DFT results

LDA run on Ga₄N₃As(010) surface [Cm], 5.0 Å thick film finished: conduction band minimum below the vacuum level = 4.71 eV
HSE06 run on Cs₂PdTeO₆ [P3̄m1] finished: lattice parameter along the a axis = 6.518 Å, lattice parameter c = 5.316 Å, density = 5.058 g cm⁻³, mean nearest-neighbor separation = 2.216 Å, closest atom–atom distance = 1.936 Å
r²SCAN+rVV10 run on HfFe₄Ge₂ [P4₂/mnm] finished: calculated electronic band gap = 0.00 eV
GGA-PBEsol run on LiAgGa₂S₄ [I4̄2m], substitutional zinc on the gallium site, 1 out of 8 finished: largest on-site spin moment = 0.061 Bohr magnetons